Calculated properties

* hydroxylated α-Al2O3(0001) with 15.3 bridging OH/nm², reaction O-SiMe3* + NH3 → O-H* + SiMe3(NH2) (inhibitor's displacement; following O-H* + SiMe3(NMe2) → O-SiMe3* + HNMe2; the grafted Si is bonded to one O of the surface), 1.37 nm² cell: r²SCAN+rVV10 length of the new H-O bond in the product 0.96 Å
* amorphous SiO2 with 4.1 OH/nm², reaction C3H9Si* + H2O → C3H10OSi + H* at a full inhibitor layer of (dimethylamino)trimethylsilane (bound by SiMe3(NMe2) + H* → SiC3H9* + C2H7N; 2.8 per nm²), 1.45 nm² cell: r²SCAN+rVV10 (remark: one patch of a glass that a learned potential made; the slab has a lower form) length of the new H-O bond in the product 0.96 Å
* amorphous Ta2O5 with 4.7 OH nm⁻² after the reaction O-H* + MoO2Cl2 → O-MoO2Cl* + HCl, reaction MoO2Cl* + H2 → MoHOCl(OH)*, 1.27 nm² cell: r²SCAN+rVV10 (remark: one patch of a glass that a learned potential made; the precursor's own reaction is doubtful; the reference surface relaxed to a lower form; the slab has a lower form) length of the new H-O bond in the product 0.97 Å, length of the new Mo-H bond in the product 1.72 Å
* amorphous HfO2 with 6.7 OH/nm², reaction triazole → C2H2N3* + H* (by N-H scission; triazole = 1,2,4-triazole), 1.19 nm² cell: r²SCAN+rVV10 (remark: one patch of a glass that a learned potential made) length of the new H-O bond in the product 1.02 Å, length of the new N-Hf bond in the product 2.36 Å